[PBEsol on HSE06 geometries] HfO2 in Pca21, W on Hf's site, charge -2, spin 1, about C1 symmetry, nucleus: Hf with 7 O at 2.08 to 2.27 Å, 3.78 Å from the atom with the most spin (remark: hardly checked against measurements for such a metal; this charge is never the stable one; the electron may be partly the host's own; the isotropic part lacks core polarization): isotropic ¹⁷⁷Hf hyperfine coupling a = 6.61 MHz, axial ¹⁷⁷Hf hyperfine coupling b (A∥ = a + 2b) = 0.47 MHz